DFT results

Compound, Symmetry, System, Method, Remark, Result
orthorhombic Sr2Ir2CuSi3, Amm2, "(010)-oriented surface, 10.5 Å thick layer", LDA, -, mean density of states in a window of roughly ±0.2 eV centred on E_F 0.570 states/eV per atom
monoclinic Sc3Se2S2, C2/m, -, mTASK, -, mean density of states in a window of roughly ±0.2 eV centred on E_F 0.266 states/eV per atom
tetragonal CaMgGa2Al, I-4m2, -, HSE06, -, mean density of states in a window of roughly ±0.2 eV centred on E_F 0.195 states/eV per atom
Rh2B, Pnnm, -, HSE06, -, mean density of states in a window of roughly ±0.2 eV centred on E_F 0.544 states/eV per atom
TaCo, P63/mmc, "(10-10) surface, 4.3 Å film", PBEsol+SOC, -, mean density of states in a window of roughly ±0.2 eV centred on E_F 1.434 states/eV per atom; largest on-site spin moment 0.932 μB; maximum on-site orbital magnetic moment (absolute value) 0.083 μB
orthorhombic IrRh3, Pmmm, "(110)-oriented surface, 10.9 Å thick layer", WC, doubtful, mean density of states in a window of roughly ±0.2 eV centred on E_F 1.377 states/eV per atom
Ti2FeIn, P4/mmm, "(110) surface, 6.1 Å film", GGA-PBEsol, -, mean density of states in a window of roughly ±0.2 eV centred on E_F 1.097 states/eV per atom
tetragonal Zr2AuAg, P4/mmm, "(110)-oriented surface, 8.6 Å thick layer", HSEsol+SOC, -, mean density of states in a window of roughly ±0.2 eV centred on E_F 0.884 states/eV per atom
rhombohedral AlBiS2, R-3m, -, rev-vdW-DF2, -, mean density of states in a window of roughly ±0.2 eV centred on E_F 0.114 states/eV per atom
monoclinic Ti3Cu2Al4, C2/m, "(010)-oriented surface, 4.2 Å thick layer", HSE06, -, mean density of states in a window of roughly ±0.2 eV centred on E_F 0.535 states/eV per atom
cubic Ra2LuMoO6, Fm-3m, "(110)-oriented surface, 11.8 Å thick layer", GGA-PBEsol, -, mean density of states in a window of roughly ±0.2 eV centred on E_F 0.522 states/eV per atom
tetragonal TaNbMoMn, P4mm, "(110)-oriented surface, 13.2 Å thick layer", MS0, "doubtful: the cells may be in different spin or electronic states, so their differences needn't come from the stated change", mean density of states in a window of roughly ±0.2 eV centred on E_F 0.817 states/eV per atom
VPd2, -, "film with its surfaces parallel to the (100) planes, about 12 Å thick, with copper in place of the outermost palladium", r²SCAN, -, mean density of states in a window of roughly ±0.2 eV centred on E_F 0.771 states/eV per atom
cubic ZrAu2Al, Fm-3m, "(110)-oriented surface, 7.0 Å thick layer", GGA-PBEsol, -, mean density of states in a window of roughly ±0.2 eV centred on E_F 0.734 states/eV per atom
tetragonal IrCoGa2, P4/mmm, "(110)-oriented surface, 6.3 Å thick layer", r²SCAN, -, mean density of states in a window of roughly ±0.2 eV centred on E_F 0.348 states/eV per atom; degree of spin polarisation around E_F 12.21 %; largest on-site spin moment 1.702 μB
tetragonal Fe4CoPt3, I4/mmm, "(100)-oriented surface, 7.5 Å thick layer", GGA-PBEsol, -, mean density of states in a window of roughly ±0.2 eV centred on E_F 1.001 states/eV per atom; degree of spin polarisation around E_F -55.12 %; largest on-site spin moment 3.079 μB
Ca2Zn3Al, P63/mmc, "(10-10) surface, 4.8 Å film", r²SCAN, doubtful, mean density of states in a window of roughly ±0.2 eV centred on E_F 0.682 states/eV per atom
orthorhombic Au2Al, Cmc21, "(010)-oriented surface, 4.4 Å thick layer", GGA-PBEsol, -, mean density of states in a window of roughly ±0.2 eV centred on E_F 0.326 states/eV per atom
tetragonal BaIr4In6, I-42m, "(100)-oriented surface, 10.5 Å thick layer", optB88-vdW, -, mean density of states in a window of roughly ±0.2 eV centred on E_F 0.680 states/eV per atom
monoclinic Mn2Al3Si2, Cm, "(010)-oriented surface, 6.0 Å thick layer", r²SCAN, doubtful, mean density of states in a window of roughly ±0.2 eV centred on E_F 0.356 states/eV per atom; degree of spin polarisation around E_F -25.56 %; largest on-site spin moment 3.640 μB
trigonal Hf2Zr3N4, P-3m1, -, r²SCAN, -, mean density of states in a window of roughly ±0.2 eV centred on E_F 0.428 states/eV per atom
tetragonal LaRhNiP2, P4/nmm, "(100)-oriented surface, 12.2 Å thick layer", r²SCAN, -, mean density of states in a window of roughly ±0.2 eV centred on E_F 0.379 states/eV per atom
NbMo4, -, "film with its surfaces parallel to the (010) planes, slab thickness ca. 9 Å, Miller indices {110} referred to the underlying cubic lattice", r²SCAN, -, mean density of states in a window of roughly ±0.2 eV centred on E_F 0.842 states/eV per atom
tetragonal YPdAuAg, I-4m2, -, r²SCAN+SOC, -, mean density of states in a window of roughly ±0.2 eV centred on E_F 0.482 states/eV per atom; average Fermi velocity 4.849 10⁵ m/s